Computed values

Q: What does r²SCAN give for Au2BaIn2 (space group I4/mmm)?
A: The size of the In NMR quadrupolar coupling CQ is 78.7 MHz and the frequency of the uppermost In NQR line is 13.1 MHz.

Task: estimate the r²SCAN result for AsCHfNb (space group P-3m1).
Answer: size of the Nb NMR quadrupolar coupling CQ 4.59 MHz, frequency of the uppermost Nb NQR line 0.766 MHz, EFG Vzz (As) -4.38 ×10²¹ V/m², ηQ(As) 0.00, size of the As NMR quadrupolar coupling CQ 33.0 MHz and frequency of the uppermost As NQR line 16.5 MHz